First-principles data

With DFT (r2SCAN), we obtain for the (110) surface of Hf3Si (space group Pm-3m) (ending in HfSi over 2 Hf and, on the other side, ending in 2 Hf over HfSi) a mean surface energy of 2.00 J/m² and a mean tensile surface stress averaged over directions of 2.5 N/m.
With hybrid DFT (HSE06), we obtain for a vanadium-for-As substitution in monoclinic AsCdCsSe3 (space group P21/c, no. 14) a transition level above valence band (+2/+1) of 0.15 eV, a transition level below conduction band (+2/+1) of 2.68 eV, a transition level above valence band (-1/-2) of 2.19 eV, a transition level below conduction band (-1/-2) of 0.64 eV, a transition level above valence band (-2/-3) of 2.52 eV and a transition level below conduction band (-2/-3) of 0.31 eV.
Calculations on the (101) facet of tetragonal Ag2Yb (space group I4/mmm, no. 139) (terminated by Ag over Yb) with DFT (r2SCAN) yield a tensile surface stress averaged over directions of -0.5 N/m.
Calculations on the (110) surface of Cu2C3S3 (space group P-1) (ending in half a plane of Cu over S) with DFT (r2SCAN) yield a work function of 5.33 eV.
With hybrid DFT (HSE06), we obtain for an In–As defect pair (In_{Si}–As_{Si}) in diamond cubic silicon (space group Fd-3m, no. 227) a binding energy (positive if they attract) (Fermi level at the valence band's top) of 0.67 eV, a binding energy (positive if they attract) (Fermi level at mid-gap) of 0.81 eV, a binding energy (positive if they attract) (Fermi level at the conduction band's bottom) of 0.81 eV and a binding energy (positive if they attract) (between neutral defects) of 1.81 eV.
Calculations on the (20-1) facet of monoclinic La2(SO4)3 (lanthanum sulfate) (space group C2/c, no. 15) (terminated by half a plane of O over O, La, O, O, S, O, SO2, O, S, O, O, La, O, 2 O and O) with DFT (r2SCAN) yield a calculated gap at face of 4.35 eV.
With hybrid DFT (HSE06), we obtain for the (011) facet of orthorhombic GaIrS (space group Pmn21, no. 31) (terminated by half a plane of S over Ga, from the bulk band edges) an ionization potential of 5.36 eV.
With DFT (r2SCAN), we obtain for a neutral O-site vacancy in cubic O6Sc3Y (space group Ia-3, no. 206) (at the O-rich extreme) a defect formation energy of 6.94 eV.
With DFT (r2SCAN), we obtain for the (100) facet of orthorhombic CrSiZr (space group Pnma, no. 62) (terminated by Zr over Cr) a surface energy of 2.46 J/m².
Calculations on a Fe-for-In substitution in orthorhombic AlIn2N3 (space group Cmc21, no. 36) (reservoirs: phases into which the host would decompose) with r2SCAN with HSE06 band edges yield a formation energy with Fermi level in mid gap of 0.72 eV.
With PBE0, we obtain for an O–Ge defect pair (O_{N}–Ge_{Al}) in w-aluminum nitride a transition level above valence band (+2/0) of 3.44 eV and a transition level above valence band (0/-2) of 5.74 eV.
With r2SCAN with HSE06 band edges, we obtain for Ga on the Mg site in trigonal AgF6GaMg (space group P-31c, no. 163) a unpaired electrons (charge +1) of 0.00, a unpaired electrons (charge 0) of 1 and a unpaired electrons (charge -1) of 0.00.
Calculations on the (010) facet of monoclinic CrMnO6Y2 (space group P21/c, no. 14) (terminated by 2 O over Y, pattern: 1 of 2 that end so, from the bulk band edges) with r2SCAN+U yield an ionization potential of 5.16 eV.
Calculations on Zn migration by the interstitial mechanism in TiO2 (space group I41/amd) (anatase, charge +2) with DFT (r2SCAN) yield a migration barrier (in all three dimensions) of 0.64 eV.
Calculations on monoclinic PaSe4Zr (space group C2/m, no. 12) with r2SCAN+rVV10 yield an exfoliation energy of 16.6 meV/Å², an exfoliation energy of 75 meV/atom, an exfoliation energy from a better stacking of 17.5 meV/Å², a layer work function of 4.83 eV and a layer net moment of 1 μB per formula unit.
With DFT (r2SCAN), we obtain for the (010) facet of double perovskite IrLa2NiO6 (terminated by 2 O over La) a tensile surface stress averaged over directions of 0.8 N/m.